With r2SCAN meta-GGA, we obtain for near-interfacial V_O defect containing 2 added H atoms, m-HfO2(001) on a-SiO2 (d_int = 6.2 Å (in a-SiO2, from interface #1)) (remark: one site in one model; a metastable level in HSE06; its depth differs with its charge; the same calculation in HSE06 missed its lab check) a transition level above valence band of monoclinic HfO2 (+2/+1) of 3.09 eV.